Calculated properties

Li2Ir in P6/mmm by r2SCAN+rVV10 -> bulk modulus B0 91 GPa
Hg3V2O6 in C2/m by r2SCAN meta-GGA -> bulk modulus B0 38 GPa
HfSn2Se4 in Pbam by r2SCAN+rVV10 -> bulk modulus B0 21 GPa
Cs3Bi2Sb5 in P4_1 by r2SCAN+rVV10 -> bulk modulus B0 11 GPa